First-principles data

We ran r2SCAN+rVV10 on Ag2HgSnTeS3 [Cm] and found that its magnetization M is 0.00 μB/atom. We ran DFT-r2SCAN on ordered Mg$_{0.75}$Zn$_{0.25}$Te [P$\bar{4}$3m, no. 215] and found that its magnetization M is 0.00 μB/atom.